{"compound": "non-crystalline InGaZnO₄ formed by cooling at 270 kelvin per picosecond", "system": "O atom (neighbours Zn at 1.96 Å (which has 2 O), Zn at 1.97 Å (4 O), In at 2.16 Å (6 O), In at 2.23 Å (5 O); 3.18 Å from the defect) at interstitial H (charge -1; as H on metal; nearest metals Zn at 1.6 Å, Ga at 2.4 Å, Ga at 2.6 Å, Zn at 3.3 Å and Zn at 3.4 Å)", "method": "HSE06 ΔSCF on r2SCAN geometries", "remark": "not checked against measurements; a learned potential made the glass; usually not the lowest form at this charge; includes a lasting rearrangement of the glass; without the cell's charged background, about 0.2 eV higher per unit of positive charge", "ΔEB(O 1s) with respect to the pristine-film O average [eV]": 0.15}